* LaBeGa (10-11) surface (P-6m2): DFT (r2SCAN) surface energy 1.01 J m-2
* lanthanum dimolybdate (011) surface (P1): DFT (r2SCAN) surface energy 0.59 J m-2
* Cs2XeF6 (Cmce), (210) surface: DFT (r2SCAN) (remark: perhaps lowered by a distortion) surface energy 0.12 J m-2
* CsEu2F7 (10-1) surface (C2/m): r²SCAN+rVV10 (remark: perhaps lowered by a distortion) surface energy 0.48 J m-2
* Sc2Bi (001) surface (P4/nmm): r²SCAN+rVV10 surface energy 0.85 J m-2
* La2MoO6 (100) surface (P-1): DFT (r2SCAN) surface energy 0.38 J m-2
* LaNdCo2 (0001) surface (R3m): DFT (r2SCAN) surface energy 0.51 J m-2
* CuMn2S3 (130) surface (Ibam): DFT (r2SCAN) surface energy 0.43 J m-2
* NbV5C3 (010) surface (C2/m): DFT (r2SCAN) surface energy 2.81 J m-2
* AuZn (21-30) surface (P31m): DFT (r2SCAN) surface energy 0.92 J m-2
* Co3Ni4Ge (10-11) surface (R-3m): DFT (r2SCAN) surface energy 1.84 J m-2
* Cs2FeVSe4 (P4222), (001) surface: r²SCAN+rVV10 surface energy 0.39 J m-2
* NaBaTaReO6 (211) surface (F-43m): DFT (r2SCAN) surface energy 1.43 J m-2
* SrMnO2 (120) surface (Pna21): DFT (r2SCAN) (remark: perhaps lowered by a distortion) surface energy 0.73 J m-2
* Cr3CoNiGeC (110) surface (F-43m): DFT (r2SCAN) surface energy 2.27 J m-2
* Nb2Mn3Si (11-20) surface (P63/mmc): DFT (r2SCAN) surface energy 2.16 J m-2